First-principles data

formula; space group; case; functional; remark; formation energy with the Fermi level at midgap [eV]
magnesium orthovanadate; R-3m; Vac_Mg, under the most favorable growth conditions for the defect; r2SCAN with HSE06 band edges; further charges may be stable; 2.31
InAl3As4; P-43m; Mg on In's site, in the growth that favours it most; r2SCAN with HSE06 band edges; -; 0.21
Sr7ZrB6O18; R-3; N_O, Wyckoff position 18f (0.04, 0.16, 0.38), at the chemical potential limit most favorable to the defect; r2SCAN with HSE06 band edges; -; 1.82
stannite Cu2CdSnSe4; I-42m; Cu vacancy, in the growth that favours it most; r2SCAN with HSE06 band edges; -; 0.38
melilite-type ZnBa2Ge2O7; -; N_O, 2c position, (x, y, z) = (0, 0.5, 0.84), growth chemical potentials minimizing the defect's E_form; r2SCAN with HSE06 band edges; -; 2.49
DyLi3Sb2; P-3m1; Cr_Li, 2d position, fractional coordinates 1/3, 2/3, 0.15, growth conditions that best promote this defect; r2SCAN with HSE06 band edges; -; 0.47
Zr2Se3S; Pmn21; V_S, under the most favorable growth conditions for the defect; r2SCAN+rVV10 with HSE06 band edges; further charges may be stable; 1.62
SnMgCu2Te4; I-42m; Ni_Sn, under the most favorable growth conditions for the defect; r2SCAN+rVV10 with HSE06 band edges; -; 1.17